DFT results

Within r²SCAN, As1 Ba1 Pt1 (P213) is found to have a current spin polarisation (positive for majority spin) of 0.0 %.
Na1 Pd3 (R-3m) was studied in r²SCAN, where its current spin polarisation (positive for majority spin) equals 0.0 %, its minimum directional plasma frequency equals 3.50 eV, its plasma frequency maximized over polarization directions equals 4.46 eV, its electron mean free path–resistivity product λρ_0 equals 13.5 10⁻¹⁶ Ω m², its resistivity × electron MFP, best axis equals 11.9 10⁻¹⁶ Ω m² and its ρ0λ along the worst transport axis equals 18.6 10⁻¹⁶ Ω m².
Be1 Ca1 Cu4 (P-6m2) was studied in r²SCAN, where its current spin polarisation (positive for majority spin) equals 0.0 %, its minimum directional plasma frequency equals 4.78 eV, its plasma frequency maximized over polarization directions equals 7.96 eV, its electron mean free path–resistivity product λρ_0 equals 11.5 10⁻¹⁶ Ω m², its resistivity × electron MFP, best axis equals 6.9 10⁻¹⁶ Ω m² and its ρ0λ along the worst transport axis equals 17.4 10⁻¹⁶ Ω m².
ordered Hf0.5Ti0.5Re (Fm-3m) was studied in GGA-PBE, where its current spin polarisation (positive for majority spin) equals 0.0 %.
Within r²SCAN, Cl2 N1 Zr2 (R-3m) is found to have a current spin polarisation (positive for majority spin) of 0.0 %, a plasma frequency maximized over polarization directions of 5.27 eV, an electron mean free path–resistivity product λρ_0 of 20.3 10⁻¹⁶ Ω m², a resistivity × electron MFP, best axis of 13.6 10⁻¹⁶ Ω m², an rms Fermi velocity of 7.59 10⁵ m/s and an average in-plane plasma frequency (r2SCAN) of 5.27 eV.
As1 Mo1 Nb2 Te3 (P21/m) was studied in r2SCAN+rVV10, where its current spin polarisation (positive for majority spin) equals 0.0 %, its rms Fermi velocity equals 2.59 10⁵ m/s, its minimum directional plasma frequency equals 1.59 eV, its electron mean free path–resistivity product λρ_0 equals 38.7 10⁻¹⁶ Ω m², its resistivity × electron MFP, best axis equals 25.7 10⁻¹⁶ Ω m² and its ρ0λ along the worst transport axis equals 54.7 10⁻¹⁶ Ω m².
Within r²SCAN, Nb3GaN (Cmcm) is found to have a current spin polarisation (positive for majority spin) of 0.0 %, a minimum directional plasma frequency of 3.02 eV, a plasma frequency maximized over polarization directions of 4.85 eV, an electron mean free path–resistivity product λρ_0 of 16.1 10⁻¹⁶ Ω m², a resistivity × electron MFP, best axis of 10.5 10⁻¹⁶ Ω m² and a ρ0λ along the worst transport axis of 22.4 10⁻¹⁶ Ω m².
Within r2SCAN+rVV10, Ta2AlC MAX phase is found to have a current spin polarisation (positive for majority spin) of 0.0 %, an rms Fermi velocity of 6.71 10⁵ m/s, a minimum directional plasma frequency of 2.45 eV, an electron mean free path–resistivity product λρ_0 of 13.9 10⁻¹⁶ Ω m², a resistivity × electron MFP, best axis of 10.2 10⁻¹⁶ Ω m² and a ρ0λ along the worst transport axis of 49.5 10⁻¹⁶ Ω m².
Be8 Ni4 Sc1 (I4/mmm) was studied in r²SCAN, where its current spin polarisation (positive for majority spin) equals 0.0 %, its minimum directional plasma frequency equals 4.50 eV, its plasma frequency maximized over polarization directions equals 6.09 eV, its electron mean free path–resistivity product λρ_0 equals 9.1 10⁻¹⁶ Ω m², its resistivity–mean free path product along the most favorable axis equals 6.8 10⁻¹⁶ Ω m² and its ρ0λ along the worst transport axis equals 10.9 10⁻¹⁶ Ω m².
Within r²SCAN, Ir3 Na1 O9 (P-3m1) is found to have a current spin polarisation (positive for majority spin) of -75 %, a minimum directional plasma frequency of 2.30 eV, a plasma frequency maximized over polarization directions of 2.60 eV, an electron mean free path–resistivity product λρ_0 of 30.7 10⁻¹⁶ Ω m², a resistivity × electron MFP, best axis of 27.7 10⁻¹⁶ Ω m² and a ρ0λ along the worst transport axis of 32.5 10⁻¹⁶ Ω m².
Mo3 O9 Rb1 (P6/mmm) was studied in r2SCAN+rVV10, where its current spin polarisation (positive for majority spin) equals 0.0 %, its rms Fermi velocity equals 7.76 10⁵ m/s, its minimum directional plasma frequency equals 2.82 eV, its electron mean free path–resistivity product λρ_0 equals 31.2 10⁻¹⁶ Ω m², its resistivity × electron MFP, best axis equals 18.3 10⁻¹⁶ Ω m² and its ρ0λ along the worst transport axis equals 48.3 10⁻¹⁶ Ω m².
Within r²SCAN, La3 Pt8 (P-4m2) is found to have a current spin polarisation (positive for majority spin) of 0.0 %, a minimum directional plasma frequency of 3.72 eV, a plasma frequency maximized over polarization directions of 3.72 eV, an electron mean free path–resistivity product λρ_0 of 14.6 10⁻¹⁶ Ω m², a resistivity × electron MFP, best axis of 14.5 10⁻¹⁶ Ω m² and a ρ0λ along the worst transport axis of 14.9 10⁻¹⁶ Ω m².
Within r²SCAN, Se4 Ta1 Ti1 (P2/m) is found to have a current spin polarisation (positive for majority spin) of 0.0 %, a minimum directional plasma frequency of 1.26 eV, a plasma frequency maximized over polarization directions of 4.44 eV, an electron mean free path–resistivity product λρ_0 of 21.3 10⁻¹⁶ Ω m², a resistivity × electron MFP, best axis of 13.7 10⁻¹⁶ Ω m² and a ρ0λ along the worst transport axis of 160.4 10⁻¹⁶ Ω m².
Within r2SCAN+rVV10, NaLaRhH6 (Pmmm) is found to have a current spin polarisation (positive for majority spin) of 0.0 %, an rms Fermi velocity of 8.22 10⁵ m/s, a minimum directional plasma frequency of 0.90 eV, an electron mean free path–resistivity product λρ_0 of 39.5 10⁻¹⁶ Ω m², a resistivity × electron MFP, best axis of 15.5 10⁻¹⁶ Ω m² and a ρ0λ along the worst transport axis of 246.6 10⁻¹⁶ Ω m².
C2 Lu1 Rh1 (Amm2) was studied in r2SCAN+rVV10, where its current spin polarisation (positive for majority spin) equals 0.0 %, its rms Fermi velocity equals 4.69 10⁵ m/s, its minimum directional plasma frequency equals 2.10 eV, its electron mean free path–resistivity product λρ_0 equals 27.8 10⁻¹⁶ Ω m², its resistivity × electron MFP, best axis equals 15.1 10⁻¹⁶ Ω m² and its ρ0λ along the worst transport axis equals 53.7 10⁻¹⁶ Ω m².
Within r²SCAN, B2 Rh2 Ta1 (P31) is found to have a current spin polarisation (positive for majority spin) of 0.0 %, a minimum directional plasma frequency of 1.65 eV, a plasma frequency maximized over polarization directions of 1.97 eV, an electron mean free path–resistivity product λρ_0 of 33.2 10⁻¹⁶ Ω m², a resistivity × electron MFP, best axis of 28.8 10⁻¹⁶ Ω m² and a ρ0λ along the worst transport axis of 35.9 10⁻¹⁶ Ω m².
Within r2SCAN+rVV10, Pd6 S1 (P-31c) is found to have a current spin polarisation (positive for majority spin) of 0.0 %, an rms Fermi velocity of 3.45 10⁵ m/s, a minimum directional plasma frequency of 3.12 eV, an electron mean free path–resistivity product λρ_0 of 15.7 10⁻¹⁶ Ω m², a resistivity × electron MFP, best axis of 15.4 10⁻¹⁶ Ω m² and a ρ0λ along the worst transport axis of 16.1 10⁻¹⁶ Ω m².
Mo1 Po2 Te2 (P-6m2) was studied in r2SCAN+rVV10, where its current spin polarisation (positive for majority spin) equals 0.0 %, its rms Fermi velocity equals 6.34 10⁵ m/s, its minimum directional plasma frequency equals 1.47 eV, its electron mean free path–resistivity product λρ_0 equals 20.2 10⁻¹⁶ Ω m², its resistivity × electron MFP, best axis equals 15.1 10⁻¹⁶ Ω m² and its ρ0λ along the worst transport axis equals 61.7 10⁻¹⁶ Ω m².
Nd3HfAs5 (P63/mcm) was studied in r2SCAN+rVV10, where its current spin polarisation (positive for majority spin) equals 0.0 %, its rms Fermi velocity equals 6.41 10⁵ m/s, its minimum directional plasma frequency equals 1.73 eV, its electron mean free path–resistivity product λρ_0 equals 34.2 10⁻¹⁶ Ω m², its resistivity × electron MFP, best axis equals 17.1 10⁻¹⁶ Ω m² and its ρ0λ along the worst transport axis equals 68.5 10⁻¹⁶ Ω m².
Cs3 Tl5 (Cmcm) was studied in r2SCAN+rVV10, where its current spin polarisation (positive for majority spin) equals 0.0 %, its rms Fermi velocity equals 2.89 10⁵ m/s, its minimum directional plasma frequency equals 1.47 eV, its electron mean free path–resistivity product λρ_0 equals 51.6 10⁻¹⁶ Ω m², its resistivity × electron MFP, best axis equals 40.1 10⁻¹⁶ Ω m² and its ρ0λ along the worst transport axis equals 70.9 10⁻¹⁶ Ω m².
Within r²SCAN, Pd1 Te2 (P-3m1) is found to have a current spin polarisation (positive for majority spin) of 0.0 %, a minimum directional plasma frequency of 5.39 eV, a plasma frequency maximized over polarization directions of 5.89 eV, an electron mean free path–resistivity product λρ_0 of 13.0 10⁻¹⁶ Ω m², a resistivity × electron MFP, best axis of 12.5 10⁻¹⁶ Ω m² and a ρ0λ along the worst transport axis of 14.1 10⁻¹⁶ Ω m².
Ga2 Pa1 Rh1 (Cmcm) was studied in r²SCAN, where its current spin polarisation (positive for majority spin) equals 0.0 %.
BaTi4S8 (R-3m) was studied in r²SCAN, where its current spin polarisation (positive for majority spin) equals 12 %, its minimum directional plasma frequency equals 0.44 eV, its plasma frequency maximized over polarization directions equals 2.92 eV, its electron mean free path–resistivity product λρ_0 equals 30.6 10⁻¹⁶ Ω m², its resistivity × electron MFP, best axis equals 20.6 10⁻¹⁶ Ω m² and its ρ0λ along the worst transport axis equals 814.7 10⁻¹⁶ Ω m².
Ca1 Ge2 Ni2 (I4/mmm) was studied in r²SCAN, where its current spin polarisation (positive for majority spin) equals 0.0 %, its minimum directional plasma frequency equals 5.28 eV, its plasma frequency maximized over polarization directions equals 5.28 eV, its electron mean free path–resistivity product λρ_0 equals 9.9 10⁻¹⁶ Ω m², its resistivity × electron MFP, best axis equals 9.2 10⁻¹⁶ Ω m² and its ρ0λ along the worst transport axis equals 11.7 10⁻¹⁶ Ω m².